Computed values

ZrIr2SiGe (I4mm) (-3% uniaxial strain along [001]) was studied in DFT-PBEsol, where its electronic density of states near the Fermi level (within about 0.4 eV) equals 0.365 states/eV per atom, its strain energy per atom equals 13.40 meV/atom and its uniaxial stress (tension positive) equals -8.952 GPa.
Within DFT-HSE06, vanadium telluride (VTe₂) (P6₃mc) is found to have a theoretical Eg of 0.0 eV.
nickel hafnium germanide (Ni₆HfGe₄) (P6̄m2) was studied in DFT-r2SCAN, where its electronic density of states near the Fermi level (within about 0.4 eV) equals 0.478 states/eV per atom, its VRH shear modulus G equals 61.87 GPa, its Young's modulus (Voigt–Reuss–Hill average) equals 166.6 GPa, its second-order elastic constant C11 equals 248.2 GPa, its second-order elastic constant C12 equals 148.7 GPa and its second-order elastic constant C13 equals 141.7 GPa.
Within BEEF-vdW, yttrium copper aluminum germanide (YCuAl₄Ge₂) (R3̄m) is found to have a cell volume per atom of 19 Å³ per atom.